First-principles data

Q: What does r²SCAN + T-matrix give for Fe_i in 3C-SiC (F-43m) (charge state 0, 2 unpaired spins) (remark: not checked against measurements; leaves out scattering by the defect's spin or reorientation)?
A: The phonon-scattering resonance frequency f_res is 4.4 THz.